compound	space group	system	method	remark	result
Ru(0001)-(2×2) with 0.25 ML of O in hcp sites	-	C atom (bonded to 3 H and C, and to Ru of the surface) of intact adsorbed Mo(NtBu)2(NMe2)2, adsorbate coverage of 0.57 per nm²	r2SCAN on r2SCAN+rVV10 geometries	-	Bader effective charge of carbon in the ground state -0.12 e; Bader charge on core-ionised C, counting the hole's positive charge -1.16 e; change in adsorbate Bader electron population from the ground state to the core-hole state (overestimates electron transfer) 0.53
a-HfO2 with OH coverage of 6.7 nm⁻²	-	C atom (in a molecule with no bond to the surface; bonded to 2 H and 2 C; one of 2 alike) of intact adsorbed 3-hexyne, adsorbate coverage of 0.84 per nm²	r2SCAN on r2SCAN+rVV10 geometries	one small patch, and a learned potential made the glass	Bader effective charge of carbon in the ground state 0.14 e; Bader charge on core-ionised C, counting the hole's positive charge -1.08 e; change in adsorbate Bader electron population from the ground state to the core-hole state (overestimates electron transfer) 0.10; initial-state ΔBE(C 1s) range across like atoms (max − min) 0.21 eV
Si(100)(2×1) with 0.5 ML OH and 0.5 ML H paired on each dimer, with OH confined to one side of the row	-	C atom (in a molecule with no bond to the surface; bonded to 3 C) of intact adsorbed benzaldehyde, adsorbate coverage of 0.85 per nm²	r2SCAN on r2SCAN+rVV10 geometries	the surface is metastable, as it has a lower form; at best metastable, as a reacted form is lower	Bader effective charge of carbon in the ground state -0.06 e
hydroxyl-terminated hexagonal La2O3(0001) with a surface OH density of 10.0 nm⁻²	-	C atom (in C3H8AlO2; bonded to H, O and 2 C) of the adsorbed product of the step O-AlMe(OiPr)* + H2O → O-Al(OH)(OiPr)* + CH4 (earlier: AlMe2(OiPr) monomer binds at O-H and loses Me as CH4), adsorbate coverage of 0.83 per nm²	r2SCAN on r2SCAN+rVV10 geometries	one of several forms of this termination; the surface is metastable, as it has a lower form; the product may have lower forms; a little less sure, as it converged slowly	Bader charge on core-ionised C, counting the hole's positive charge -0.56 e; change in adsorbate Bader electron population from the ground state to the core-hole state (overestimates electron transfer) 0.11
Ti5Si3	P63/mcm	interstitial C, most stable site, C next to 6 Ti	r2SCAN meta-GGA	-	net Bader charge of carbon -1.95 e; V_Bader(C) 13.3 Å³
fully oxygen-covered TiN(111), with the O adatoms extending the N sublattice and a third of them carrying H	-	C atom (in C2H6Al; bonded to 3 H and Al; C-Al 1.99 Å) of the adsorbed product of the step O-H* + AlMe3 → O-AlMe2* + CH4, adsorbate coverage of 1.08 per nm²	r2SCAN on r2SCAN+rVV10 geometries	an idealized termination; the product may have lower forms; the hole is probably overscreened in this small cell	Bader charge on core-ionised C, counting the hole's positive charge -1.36 e; change in adsorbate Bader electron population from the ground state to the core-hole state (overestimates electron transfer) 0.22
adsorbate-free Ir (111) facet	-	C atom (in C2H5Ga; bonded to 3 H and C) of reacted GaEt3 (split into C2H5Ga (on Ir) and 2 × C2H5 (on Ir)), adsorbate coverage of 0.98 per nm²	r2SCAN on r2SCAN+rVV10 geometries	other products may be lower	Bader effective charge of carbon in the ground state 0.00 e
adsorbate-free Rh (111) facet	-	C atom (in CH3; bonded to 3 H, and to Rh of the surface) of the adsorbed product of the step SiMe3* → SiMe2* + Me* (earlier: SiMe3(NMe2) dissociates at its bond to NMe2), adsorbate coverage of 1.01 per nm²	r2SCAN on r2SCAN+rVV10 geometries	the product may have lower forms	Bader effective charge of carbon in the ground state -0.19 e; Bader charge on core-ionised C, counting the hole's positive charge -1.10 e; change in adsorbate Bader electron population from the ground state to the core-hole state (overestimates electron transfer) 0.78